DFT results

| formula | space group | system | functional | remark | result |
|---|---|---|---|---|---|
| Nb4C3Si MAX phase | - | - | GGA-PBEsol | - | density of states within about 0.4 eV of the Fermi energy 0.409 states/eV per atom |
| Pb3Ge5 | Pm | - | rev-vdW-DF2 | - | density of states within about 0.4 eV of the Fermi energy 0.207 states/eV per atom |
| GeWO5 | Pmma | - | LAK | doubtful | density of states within about 0.4 eV of the Fermi energy 0.141 states/eV per atom |
| Ge5Si6C5 | Cm | pressurized to 4 GPa | GFN1-xTB (tight binding) | - | density of states within about 0.4 eV of the Fermi energy 0.124 states/eV per atom |
| La2RhIn8 | P4/mmm | - | r²SCAN | - | density of states within about 0.4 eV of the Fermi energy 0.396 states/eV per atom |
| ScNi6C2Te2 | Pm | (100) in-plane biaxial strain of +2.4%, no out-of-plane cell relaxation | GGA-PBE | - | density of states within about 0.4 eV of the Fermi energy 0.581 states/eV per atom |
| VTa2C3 | P-3m1 | - | GGA-PBEsol | - | density of states within about 0.4 eV of the Fermi energy 0.391 states/eV per atom |
| HfZrN2 | Pmma | - | GGA-PBE | - | density of states within about 0.4 eV of the Fermi energy 0.263 states/eV per atom; energy relative to the P-6m2 ordering 3.629 meV/atom |
| Sn3Si5C4 | P3m1 | - | GGA-PBE | - | density of states within about 0.4 eV of the Fermi energy 0.203 states/eV per atom |
| CuNiS2 | P-6m2 | - | GGA-PBE | - | density of states within about 0.4 eV of the Fermi energy 0.775 states/eV per atom; electron spin polarization in an energy window around E_F -4.91 %; largest on-site spin moment 0.223 Bohr magnetons |
| LiInIr4O8 | F-43m | - | LDA | doubtful | density of states within about 0.4 eV of the Fermi energy 0.350 states/eV per atom |
| CoNiSi4 | C2/m | [100] axis strained uniaxially by -3.6% | GGA-PBEsol | - | density of states within about 0.4 eV of the Fermi energy 0.179 states/eV per atom; strain-induced change in total energy 13.87 meV/atom; axial stress under uniaxial loading (tensile positive) -9.829 GPa |
| Ti3Ta5C4 | P3m1 | -1.5% uniaxial strain along [0001] | GGA-PBEsol | doubtful: the average over energy may be far from the value at the Fermi level itself, and can even change the other way | density of states within about 0.4 eV of the Fermi energy 0.620 states/eV per atom |
| Mo4AlC3 | P63/mmc | - | GGA-PBEsol | - | density of states within about 0.4 eV of the Fermi energy 0.666 states/eV per atom |
| Co4B3 | C2/c | uniaxial strain ∥ [001]: +1%, transverse dimensions constant | GGA-PBE | - | density of states within about 0.4 eV of the Fermi energy 0.953 states/eV per atom; electron spin polarization in an energy window around E_F -25.58 %; largest on-site spin moment 0.345 Bohr magnetons; strain-induced change in total energy 0.863 meV/atom; axial stress under uniaxial loading (tensile positive) 3.358 GPa |
| W2Ta2SSe7 | P3m1 | - | LDA | - | density of states within about 0.4 eV of the Fermi energy 0.357 states/eV per atom |
| LaRu4P12 | Im-3 | - | r²SCAN | - | density of states within about 0.4 eV of the Fermi energy 0.207 states/eV per atom |
| IrNi3Si8 | Cmmm | - | SCAN | - | density of states within about 0.4 eV of the Fermi energy 0.232 states/eV per atom |
| Fe3N4 | Fd-3m | - | r²SCAN | - | density of states within about 0.4 eV of the Fermi energy 0.467 states/eV per atom; electron spin polarization in an energy window around E_F -1.99 %; largest on-site spin moment 1.803 Bohr magnetons |
| NbPt3S4Se4 | P2/m | - | GGA-PBE | - | density of states within about 0.4 eV of the Fermi energy 0.328 states/eV per atom |
| V3Al2N | P4132 | ε_biax = +3% in the (001) plane | GGA-PBEsol | - | density of states within about 0.4 eV of the Fermi energy 0.645 states/eV per atom; strain-induced change in total energy 24.83 meV/atom; mean biaxial stress (tension positive) 10.87 GPa |
| ZrNb7N8 | Pmmm | - | vdW-DF-C09 | - | density of states within about 0.4 eV of the Fermi energy 0.465 states/eV per atom |
| Au2In6Sn | P-3m1 | P-3m1 site ordering, fraction of unlike pairs = 33% | GGA-PBE | doubtful | density of states within about 0.4 eV of the Fermi energy 0.334 states/eV per atom |
| NiIn2S4 | Fd-3m | - | GGA-PBE | not the ground state | density of states within about 0.4 eV of the Fermi energy 0.603 states/eV per atom; electron spin polarization in an energy window around E_F -39.13 %; largest on-site spin moment 1.010 Bohr magnetons |
| NbWTi2O8 | Pm | ε_biax = -1% in the (001) plane | RPBE | - | density of states within about 0.4 eV of the Fermi energy 0.410 states/eV per atom |
| EuYRu4Al6 | P6/mmm | - | GGA-PBEsol | - | density of states within about 0.4 eV of the Fermi energy 1.075 states/eV per atom; electron spin polarization in an energy window around E_F 25.60 %; largest on-site spin moment 6.423 Bohr magnetons |
| Ag5LiF6 | P-3m1 | (0001) in-plane biaxial strain of -3%, no out-of-plane cell relaxation | PBE+D4 | - | density of states within about 0.4 eV of the Fermi energy 0.073 states/eV per atom |
| Zr3Ti5Si8 | Pmm2 | pressurized to 2 GPa | GGA-PBE | - | density of states within about 0.4 eV of the Fermi energy 0.581 states/eV per atom |
| tetragonal Be12Ti | - | - | TPSS | - | density of states within about 0.4 eV of the Fermi energy 0.218 states/eV per atom |
| TiTa | Pmmn | - | GGA-PBE | - | density of states within about 0.4 eV of the Fermi energy 1.256 states/eV per atom |
| NaNb4O5F | P4/mmm | - | GGA-PBEsol | - | density of states within about 0.4 eV of the Fermi energy 0.237 states/eV per atom |
| Co3Ni2Si10 | Immm | [100] axis strained uniaxially by +1.2% | GGA-PBE | - | density of states within about 0.4 eV of the Fermi energy 0.224 states/eV per atom; strain-induced change in total energy 1.251 meV/atom; axial stress under uniaxial loading (tensile positive) 2.557 GPa |